DFT results

Crystal; Space group; Case; Theory; Remark; Formation energy [eV]; measured
cubic magnesium silicide (Mg2Si); Fm-3m, no. 225; neutral Li interstitial defect (Li_i), 24-atom host supercell, Si-rich regime; PET-OMat-S (machine-learned potential); -; 0.13; -
monoclinic MoSi3C4; Cm, no. 8; neutral Si-on-C antisite defect (Si_C) (site 8 of 8), 32-atom supercell, referenced to the pure elements; MACE-MPA-0 (machine-learned potential); -; 3.39; -
rhombohedral ordered Na0.5Li0.5Ta0.5Nb0.5O3; R3, no. 146; neutral O monovacancy (V_O) (3-fold site), 40-atom supercell, referenced to the pure elements; MACE-MPA-0+D3(BJ) (machine-learned potential); -; 5.60; -
trigonal Ti4Al2CN; P-3m1, no. 164; neutral Ti monovacancy (V_Ti) (next to 3 N), 32-atom supercell, referenced to the pure elements; PET-OMAD-S (machine-learned potential); -; 3.57; -
trigonal ordered GaTe0.25Se0.5S0.25; P3m1, no. 156; neutral S-on-Ga antisite defect (S_Ga) (site 3 of 4), 32-atom supercell, referenced to the pure elements; r2SCAN+D3(BJ); doubtful; 2.31; -
LaBC; I4mm; neutral C vacancy, 24-atom cell, from the pure elements; optB88-vdW; doubtful: it includes the strain energy of another functional's geometry; 1.04; -
MgZnSiO4; Imma; neutral Zn vacancy, 28-atom cell, from the pure elements; DFT-PBEsol; -; 5.03; -
tetragonal SnSi2Ge3; I-4m2, no. 119; neutral Si monovacancy (V_Si), +1% biaxial (001) strain, 54-atom supercell, elemental reference states; DFT-PBEsol; doubtful; 1.68; -
platinum (Pt); -; neutral monovacancy (V_Pt), 27-atom supercell, referenced to the pure elements; DFT (r2SCAN); -; 0.63; Pt (fcc, Fm-3m): vacancy formation energy = 1.3 eV
GeBiSbTe4; R3m; neutral Bi vacancy, 28-atom cell, from the pure elements; rev-vdW-DF2; -; 1.94; -
tetragonal ordered ZnS0.5Se0.5; P-4m2, no. 115; neutral S-on-Se antisite defect (S_Se), 32-atom supercell, referenced to the pure elements; DFT-PBEsol; -; -0.31; -
LiInTe2; P3m1; neutral Te vacancy (next to 1 In and 3 Li), 36-atom cell, from the pure elements; DFT-PBE; -; 0.84; -